Within RPBE//rev-vdW-DF2, the elementary step O₂* → 2O* on Rh(111) in the presence of 3.0 CH₂CHCH₂* per nm² (1.01 nm² surface supercell) (remark: any barrier to entering the layer is left out) is found to have an energy of the transition state relative to the gas-phase reactant of -0.76 eV.
Within RPBE//rev-vdW-DF2, the bond scission of adsorbed SiCl₄ that gives SiCl₃* and Cl* on molybdenum (321) (remark: further bonds break past the saddle) is found to have an energy of the transition state relative to the gas-phase reactant of 0.34 eV.
Within r²SCAN+rVV10//rev-vdW-DF2, the reaction Ir(acac)3* → Ir(CH3C(O)CC(CH3)O)(acac)2* + H* on Ir(111) precovered with 3.7 NH per nm² (1.61 nm² cell, acac: acetylacetonate) (remark: the same calculation in rev-vdW-DF2 missed its lab check on clean surfaces' barriers; the layer rearranges into a higher form than its reference, and a lower one may exist; the search may have missed a lower arrangement of the layer; any barrier to entering the layer is left out) is found to have an energy of the transition state relative to the gas-phase reactant of -1.44 eV.
the reaction Al(acac)Cl2* → Al(acac)Cl* + Cl* on Al-terminated θ-CuAl2(001) (acac: acetylacetonate) was studied in r²SCAN+rVV10//rev-vdW-DF2 (remark: the same calculation in rev-vdW-DF2 missed its lab check), where its energy of the transition state relative to the gas-phase reactant equals -1.85 eV.
Within optB88-vdW//rev-vdW-DF2, the reaction Ru(dmbd)(CO)3* → Ru(dmbd)(CO)2* + CO* on Ru(0001) precovered with 0.6 dmbd per nm² (1.59 nm² cell, dmbd: 2,3-dimethylbutadiene) (remark: the same calculation in rev-vdW-DF2 missed its lab check on clean surfaces' barriers) is found to have an energy of the transition state relative to the gas-phase reactant of -3.41 eV and an energy of the transition state less that on the clean surface, both relative to the gas of -0.05 eV.
Within optB88-vdW//rev-vdW-DF2, TiI₄* → TiI₃* + I* on Si-terminated C54-TiSi₂(111) with 17.6 Ti/nm² preadsorbed (1.36 nm² surface supercell) (remark: the same calculation in rev-vdW-DF2 missed its lab check on clean surfaces' barriers) is found to have an energy of the transition state relative to the gas-phase reactant of -6.28 eV.
Within RPBE//rev-vdW-DF2, the reaction SiF3I* → SiF3* + I* on Ru/Si-terminated CsCl-type RuSi(110) is found to have an energy of the transition state relative to the gas-phase reactant of 0.69 eV.
Within optB88-vdW//rev-vdW-DF2, the reaction Ni(iPr-amd)2* → Ni(CH3CH(CH3)NC(CH3)NC(CH3)CH3)(iPr-amd)* + H* on Al/Ni-terminated NiAl(110) precovered with 2.4 CH3 per nm² (1.64 nm² cell, iPr-amd: N,N'-diisopropylacetamidinate) (remark: the same calculation in rev-vdW-DF2 missed its lab check on clean surfaces' barriers; the surface itself rearranges) is found to have an energy of the transition state relative to the gas-phase reactant of -1.44 eV.